ruthenium zinc silicide (Ru₅ZnSi₄) (R-3m) / r2SCAN meta-GGA / atomic volume 12 Å³ per atom
Al₂AsP(113) surface (P-4m2) / r2SCAN+rVV10 / surface energy per unit area 1.3 J/m2
Ti₄PdCu intermetallic (P4/mmm) / OFR2 / formation energy per atom -0.3 eV per atom
DyZnGa (P63/mmc) / r2SCAN meta-GGA / density 8.29 g/cm3 / decomposition energy (negative if stable) 29 meV/atom / electronic DOS g(EF) 0.38 per eV per atom
orthorhombic FeB₄(101) surface / r2SCAN meta-GGA / surface energy per unit area 1.8 J/m2
Mn7GaN2 (P4/mmm) / PBEsol+DMFT at 600 K with a fixed double counting / magnetic-ion character at the poorer band edge in DMFT, set to 0 if gapless or if a wide band determines the gap 0.00 % / average long-lived magnetic moment of the Mn atoms from DMFT 3.09 μB
TiMnPt₂ intermetallic (I4/mmm) / r2SCAN meta-GGA / atomic volume 15 Å³ per atom
Mn₅Fe₃ intermetallic (Cmmm), (221) slab / r2SCAN meta-GGA / surface energy per unit area 2.0 J/m2
Cr₃Ir₇ intermetallic (C2/m) / PBEsol+DMFT at 600 K with a fixed double counting / magnetic-ion character at the poorer band edge in DMFT, set to 0 if gapless or if a wide band determines the gap 0.00 %
NaBaBS₃(110) surface (P2₁/c) / r2SCAN+rVV10 / surface energy per unit area 0.5 J/m2
indium aluminum antimonide (InAl₄Sb₅) (Imm2) / r2SCAN+rVV10 / incompressibility 55 GPa
FeCrTeO6 (P42nm) / DFT (r2SCAN) / r²SCAN bandgap before the G₀W₀ correction 0.98 eV
lead vanadium oxide (Pb₃V₂O₈) (R-3m), (01-12) slab / r2SCAN+rVV10 / surface energy per unit area 0.6 J/m2
cobalt niobium sulfide (CoNb₃S₆) (P6₃22) / r2SCAN meta-GGA / atomic volume 17 Å³ per atom
chalcopyrite-type CuPN₂ / r2SCANh / calculated smallest direct gap 3.31 eV / density 5.34 g/cm3 / decomposition energy (negative if stable) -18 meV/atom
CdIn4As4Se (R3m) / r2SCAN+rVV10 / modulus of rigidity 25 GPa / Young's modulus of elasticity 67 GPa